We ran optB88-vdW//rev-vdW-DF2 on BH(ads) on Rh(100) (surface cell area 1.16 nm²) and found that its ΔE$_{f}$ per adsorbate at 16.3 nm^-2 vs. BH$_{3}$(g) and H$_{2}$(g), mean is -1.82 eV, its ΔE$_{f}$ per adsorbate at 21.5 nm^-2 vs. BH$_{3}$(g) and H$_{2}$(g), mean is -1.52 eV and its ΔE$_{f}$ per adsorbate at 23.2 nm^-2 vs. BH$_{3}$(g) and H$_{2}$(g), mean is -1.41 eV. When an adlayer of hfac on Al/Cu-terminated θ-CuAl2(101) (1.88 nm² cell, hfac: hexafluoroacetylacetonate) is calculated with RPBE//rev-vdW-DF2 (remark: not checked against measurements), the average formation energy ΔE$_{form}$ per adsorbed species at 1.1 adsorbates/nm², with gaseous H$_{2}$O, CH$_{4}$, HF and H$_{2}$ as references is 10.89 eV and the average formation energy ΔE$_{form}$ per adsorbed species at 1.6 adsorbates/nm², with gaseous H$_{2}$O, CH$_{4}$, HF and H$_{2}$ as references is 10.80 eV.